Simulation summary

[r2SCAN+rVV10] K3Y3AgMg3CdAlSe5S7 [P1]: mass density = 3.60 g/cm³, energy relative to competing phases = 45 meV per atom, cohesive energy Ec = 4.34 eV/atom
[r²SCAN] Be2 C3 Si2 [I-4m2]: mass density = 2.99 g/cm³, energy relative to competing phases = 173 meV per atom, cohesive energy Ec = 5.80 eV/atom
[r2SCAN+rVV10] Ca1 Lu2 S5 Se1 Zr1 [P1]: mass density = 4.99 g/cm³, energy relative to competing phases = 59 meV per atom, cohesive energy Ec = 5.67 eV/atom
[r2SCAN+rVV10] Ac2 O7 Th2 [Fd-3m]: mass density = 8.87 g/cm³, energy relative to competing phases = 64 meV per atom, cohesive energy Ec = 7.58 eV/atom
[r²SCAN] Co4 W1 Zr1 [F-43m]: mass density = 10.75 g/cm³, energy relative to competing phases = 162 meV per atom, cohesive energy Ec = 5.42 eV/atom, DOS(EF) = 0.60 per eV per atom
[r²SCAN] Ba1 Ga2 Mg2 N4 [P4/m]: mass density = 5.26 g/cm³, energy relative to competing phases = -23 meV per atom, cohesive energy Ec = 4.16 eV/atom
[r²SCAN] PrRhS3 [Pnma]: mass density = 5.86 g/cm³, energy relative to competing phases = 10 meV per atom
[r2SCAN+D4] ikunolite (Bi4S3) [R-3m]: mass density = 7.66 g/cm³, energy relative to competing phases = 41 meV per atom, DOS(EF) = 0.12 per eV per atom; vs experiment: density = 7.97 g/cm³ (ikunolite)
[r²SCAN] Ca4Al6O13 [I-43m]: mass density = 2.59 g/cm³, energy relative to competing phases = 38 meV per atom, cohesive energy Ec = 6.19 eV/atom; vs experiment: density = 2.5 g/cm³ (sodalite type, single crystal, directly measured density)
[r²SCAN] gallia (Ga2O3) [Pnma]: mass density = 5.94 g/cm³, energy relative to competing phases = -128 meV per atom, cohesive energy Ec = 4.93 eV/atom; vs experiment: Ga2O3 (C2/m): cohesive energy = 4.94 eV per atom (heats of formation); Ga2O3 (alpha, R-3c): density = 6.44 g/cm³
[r²SCAN] Rh1 Sn15 Sr32 [Im-3m]: mass density = 3.85 g/cm³, energy relative to competing phases = 35 meV per atom, cohesive energy Ec = 3.01 eV/atom, DOS(EF) = 0.30 per eV per atom
[PBEsol] C12 Hf6 K1 O6 Rb1 Ti9 [P312]: mass density = 7.38 g/cm³, energy relative to competing phases = 38 meV per atom, DOS(EF) = 0.10 per eV per atom
[r²SCAN] Pd3 W1 [P63/mmc], no spin: mass density = 14.05 g/cm³, cohesive energy Ec = 5.01 eV/atom, DOS(EF) = 0.732 per eV per atom
[r2SCAN+rVV10] ZnGa2TeSe3 [P1]: mass density = 5.33 g/cm³, energy relative to competing phases = 13 meV per atom, cohesive energy Ec = 3.29 eV/atom
[r²SCAN] O6 Sr1 Te1 Zr1 [P312]: mass density = 4.99 g/cm³, energy relative to competing phases = 25 meV per atom, cohesive energy Ec = 5.51 eV/atom
[r²SCAN] Hf3Ta5C6N3 [P-31m]: mass density = 12.84 g/cm³, energy relative to competing phases = 118 meV per atom, cohesive energy Ec = 7.96 eV/atom, DOS(EF) = 0.24 per eV per atom
[r2SCAN+rVV10] LiNiBi [Pnma]: mass density = 8.35 g/cm³, energy relative to competing phases = 107 meV per atom, cohesive energy Ec = 3.20 eV/atom, DOS(EF) = 0.46 per eV per atom
[r2SCAN+U] NiO [P63/mmc]: mass density = 6.72 g/cm³, energy relative to competing phases = 79 meV per atom; vs experiment: NiO (bunsenite, Fm-3m): density = 6.67 g/cm³
[r²SCAN] C3 N3 Y2 Zr4 [P3m1]: mass density = 6.40 g/cm³, cohesive energy Ec = 7.12 eV/atom, DOS(EF) = 0.146 per eV per atom
[r2SCAN+rVV10] tungsten(IV) oxide (WO2) [P63/mmc]: mass density = 10.54 g/cm³, cohesive energy Ec = 6.79 eV/atom; vs experiment: WO2 (P21/c): density = 10.8 g/cm³, cohesive energy = 6.63 eV per atom (atomization enthalpy at 298 K, from measured heats, thermochemical cycle)
[r²SCAN] zinc aluminum telluride (ZnAl2Te4) [I-42m]: mass density = 4.83 g/cm³, energy relative to competing phases = 6 meV per atom, cohesive energy Ec = 3.10 eV/atom; vs experiment: ZnAl2Te4 (phase not stated): density = 4.95 g/cm³ (defect chalcopyrite structure uncertain)
[r2SCAN+rVV10] Cu1 Se4 Tl2 V1 [P2/c]: mass density = 6.74 g/cm³, cohesive energy Ec = 3.67 eV/atom
[PBEsol] Li1 N4 Ti1 V2 [Cmmm]: mass density = 5.23 g/cm³, energy relative to competing phases = 69 meV per atom, DOS(EF) = 0.43 per eV per atom
[r²SCAN] Pr3Pt3Sb4 [I-43d]: mass density = 9.95 g/cm³, energy relative to competing phases = 38 meV per atom, DOS(EF) = 0.70 per eV per atom
[r²SCAN] Ag1 P2 Rb5 [P63/mmc]: mass density = 3.36 g/cm³, energy relative to competing phases = -6 meV per atom, cohesive energy Ec = 2.03 eV/atom
[r2SCAN+rVV10] K2 S2 Se1 Ti1 [C2/c]: mass density = 2.67 g/cm³, energy relative to competing phases = 60 meV per atom, cohesive energy Ec = 4.11 eV/atom
[r²SCAN] Al9 Zn5 [R-3m]: mass density = 4.38 g/cm³, energy relative to competing phases = 26 meV per atom, cohesive energy Ec = 2.81 eV/atom, DOS(EF) = 0.34 per eV per atom
[r2SCAN+U] Fe5 Ge4 Na4 O24 Si3 [P1]: mass density = 4.10 g/cm³, energy relative to competing phases = 28 meV per atom
[r²SCAN] NdTiSbO6 [P-1]: mass density = 5.72 g/cm³, energy relative to competing phases = 6 meV per atom
[r²SCAN] Hf7 In2 N8 [P-6m2]: mass density = 11.65 g/cm³, cohesive energy Ec = 6.79 eV/atom, DOS(EF) = 0.144 per eV per atom
[r²SCAN] ScCoSn [F-43m]: mass density = 6.14 g/cm³, cohesive energy Ec = 4.35 eV/atom
[r2SCAN+rVV10] Hg5Cd5Te2S8 [Pmc21]: mass density = 6.41 g/cm³, energy relative to competing phases = 31 meV per atom, cohesive energy Ec = 2.47 eV/atom